According to GGA-PBEsol, Au5Ag6Sn(001) (space group Immm, No. 71) (18.4-Å-thick slab) (remark: doubtful) has a density of states within about 0.2 eV of the Fermi level of 0.309 states/eV per atom.
According to r²SCAN, a neutral Ti vacancy in TiGeO4 (space group I41md) (48-atom cell) (remark: doubtful: the moment doesn't fit the electron count, so bands are partly filled on this k-mesh) has a net spin moment of the cell of 2.892 μB and a largest spin moment on one atom of 0.771 μB.
At the GGA-PBEsol level, neutral antisite Ag on the Pt sublattice (Ag_Pt) (next to 4 Pt and 8 Zn) in Pt3AgZn2 (space group P4/mmm, No. 123) (24-atom simulation cell, with respect to the elemental phases) shows a defect formation energy of 0.7 eV.
According to r2SCAN+D3(BJ)-ATM, neutral antisite Sc on the Sr sublattice (Sc_Sr) in BaSr2Sc2O6 (space group I4/mmm, No. 139) (33-atom simulation cell, with respect to the elemental phases) has a defect formation energy of 0.9 eV.
At the HSE level, the (10-10) surface of SrSn2Se3 (space group P-3m1) (3.7 Å film) shows a calculated smallest direct gap of 1.077 eV.
At the v2-sregTM level, Sb3AsAg4Se8 (space group R-3m) shows a density of states within about 0.4 eV of the Fermi level of 0.153 states/eV per atom.
According to HSE, a neutral Ge-on-Si antisite (site 1 of 4) in Si8C7Ge (space group Amm2) (32-atom cell, from the pure elements) (remark: doubtful: it includes the strain energy of another functional's geometry) has a defect formation energy of 0.9 eV.
According to r²SCAN, Rb2LiVBr6 (space group P-3m1, No. 164) (remark: doubtful: the run may have ended in a false, metastable or unconverged electronic or spin state) has a density of states within about 0.4 eV of the Fermi level of 0.331 states/eV per atom.
According to rev-vdW-DF2, Mg3Pd12Ga (space group P4/mmm) has a density of states within about 0.4 eV of the Fermi level of 0.830 states/eV per atom.
According to GGA-PBEsol, WPd7Pt (space group Imm2, No. 44) has a density of states within about 0.4 eV of the Fermi level of 0.793 states/eV per atom and an energy of mixing from WPt8 and WPd8 in the I4/mmm structure of -7.798 meV/atom.
At the LDA level, P substituting for Se (next to 6 La) in La4YSe5 (space group I4/mmm) (1 in 25) (remark: doubtful: it includes the strain energy of another functional's geometry) shows a substitution energy of 0.5 eV.
According to GGA-PBEsol, Au substituting for Cd (site 2 of 3) in ScCd3InO6 (space group R3m) (1 in 12) (remark: doubtful: the cell isn't fully relaxed) has a calculated widest gap near the Fermi level of 0.389 eV and a calculated gap between filled and empty levels of 0.000 eV.